Computed values

sapphire (aluminium oxide), Fe in an interstitial position (Feᵢ), charge -1, spin 1/2, about C1 symmetry, nucleus: Al with 4 O at 1.78 to 2.20 Å and 1 Fe at 2.14 Å, 2.14 Å from the atom with the most spin by PBEsol on HSE06 geometries (remark: this charge is never the stable one; the isotropic part lacks core polarization) => isotropic ²⁷Al hyperfine coupling a -134 MHz, axial ²⁷Al hyperfine coupling b (A∥ = a + 2b) -1.79 MHz
aluminium nitride, Al vacancy (V_Al), charge -2, spin 1/2, about Cs symmetry, nucleus: Al with 4 N at 1.88 to 1.90 Å, 4.62 Å from the atom with the most spin, mean of 2 alike by PBEsol on HSE06 geometries (remark: the isotropic part lacks core polarization) => isotropic ²⁷Al hyperfine coupling a -0.38 MHz, axial ²⁷Al hyperfine coupling b (A∥ = a + 2b) 1.20 MHz